Computed values

| Formula | Case | Functional | Shortest Rh–Rh bond [angstrom] | Maximum bond distance r_max(Rh–Rh) [angstrom] | Rh(surface)-N(adsorbate) bond distance [angstrom] |
|---|---|---|---|---|---|
| bare Rh(111) | surface Rh atom (bonded to 9 Rh, and to N of the adsorbate; 0.1 Å above the adsorbate-free surface's top heavy atom) beside intact adsorbed pyrrole, coverage 1.01 per nm² | r²SCAN+rVV10 | 2.66 | 2.73 | 2.12 |